{"formula": "Rh3CrCo2S8", "sg": "R-3m", "case": "double counting: following, bands: r2scan, kelvin: 600, wavelength: 633", "xc": "r2SCAN+DMFT at 600 K with no U on the anions", "DMFT-calculated reflectivity R at λ = 633 nm [%]": 37, "α(633 nm) from DMFT [per μm]": 28.3, "photon energy at which an insulator's DMFT absorption coefficient reaches 5 μm⁻¹ [eV]": 0.8, "α_sol (200 nm insulator film, DMFT) [%]": 92}